At the PBEsol ΔSCF on r²SCAN+rVV10 geometries level, a surface Ga atom (bonded to H and 3 O; 0.2 Å below the adsorbate-free surface's top heavy atom) beside reacted SiHMe3 (split into C3H9Si (on O) and H (on Ga)) on bare β-Ga₂O₃ (010) surface (adsorption density 0.73 nm⁻²) (remark: its lab check passed, but had no case like this; the surface is metastable, as it has a lower form; its calibration, in a metal, may not carry over; other products may be lower) shows a binding energy Eb of the gallium 2p3/2 level with respect to the vacuum level of the surface without adsorbates (calibrated to one measured line) of 1122.54 eV.